r2SCAN predicts that AuTaO4 (P-1) has a volume of 13.1 Å³ per atom.
r2SCAN+rVV10 gives Bi3O2SeSCl (P4/nmm) a volume of 21.2 Å³ per atom.
GIPAW in r2SCAN-L, on the structure from r2SCAN gives Cs4(CN)Br3 (Aem2) (element: C) an average carbon-13 chemical shift of 168.2 ppm and a largest span of ¹³C's shielding of 379 ppm.
PBE0 gives CuMnFeO4 (P4_122) a magnetization M of 0.00 μB/atom.
r2SCAN+U predicts that Mn3O5 (P-1) (remark: the magnetic order is undecided) has a largest atomic magnetic moment of 3.47 μB, a saturation magnetisation μ_0M_s of 1.55 T and a magnitude of the spin polarisation of the Fermi-level density of states of 100 %.
r2SCAN gives SrTcO3 (Pm-3m) a shear modulus of 96 GPa and a tensile modulus of 246 GPa.
r2SCAN predicts that MnPdPt (I4/mmm) has a ρ of 13.27 g/cm³, a formation energy ΔEcp relative to the most competing phases of 10 meV/atom, a crystal binding energy relative to isolated atoms of 4.86 eV per atom and a total density of states (TDOS) at EF of 0.55 per eV per atom.
r2SCAN predicts that CaScSiO4F (P2_12_12_1) has a volume of 12.0 Å³ per atom.
r2SCAN gives CaPd5C3 (P-3) a ρ of 7.95 g/cm³, a formation energy ΔEcp relative to the most competing phases of 137 meV/atom, a crystal binding energy relative to isolated atoms of 5.16 eV per atom and a total density of states (TDOS) at EF of 0.55 per eV per atom.
r2SCAN predicts that LiBe4H3(BH4)6 (P4_2) has a volume of 10.8 Å³ per atom.
r2SCAN predicts that PbZrF8 (I-4m2) has an average voltage vs. Li down to 1.5 V of 3.87 V, a specific capacity for lithium down to 1.5 V of 238 mAh/g and a volume change on Li uptake down to 1.5 V of 26 %.
r2SCAN gives TiMoSi2 (P2_1) a ρ of 5.68 g/cm³, a formation energy ΔEcp relative to the most competing phases of 171 meV/atom, a crystal binding energy relative to isolated atoms of 5.39 eV per atom and a total density of states (TDOS) at EF of 0.38 per eV per atom.
r2SCAN predicts that GdSbO3 (P21/m) has a largest atomic magnetic moment of 6.83 μB, a saturation magnetisation μ_0M_s of 0.00 T and a ferromagnetic stabilization energy relative to the lowest competing magnetic order of -4 meV per magnetic atom.
r2SCAN gives NiMoN2 (Amm2) an enthalpy of formation of -0.26 eV per atom.
HSE06 predicts that BaMgTe2 (Pnma) has a theoretical band-gap energy of 1.95 eV.
r2SCAN gives the (2-1-14) surface of Fe6Ta4O19 (P-31m) a surface energy σ of 0.96 J/m^2.
r2SCAN predicts that Zn2Ga2O5 (I4/mmm) has an enthalpy of formation of -1.68 eV per atom.
r2SCAN predicts that the (112) LaCo2 surface (I4_1/amd) has an electron work function of 3.32 eV.
r2SCAN predicts that Y2ZnRuO6 (P2_1/m) has a volume of 11.6 Å³ per atom.
r2SCAN predicts that MgTa2N4 (Cmcm) has a magnetization M of 0.00 μB/atom.
r2SCAN predicts that Ba2IrHO3 (Immm) has a magnetization M of 0.00 μB/atom.
diffusion Monte Carlo on cohesion (with LDA's fixed nodes) gives Sr2SeI2 (R-3m) an E_coh (DMC) of 3.87 eV per atom.
r2SCAN+rVV10 gives BiCuSe2 (P3m1) a shear modulus of 24 GPa and a tensile modulus of 64 GPa.
r2SCAN gives Bi2InOsO7 (Amm2) a ρ of 9.34 g/cm³, a formation energy ΔEcp relative to the most competing phases of 55 meV/atom and a crystal binding energy relative to isolated atoms of 4.52 eV per atom.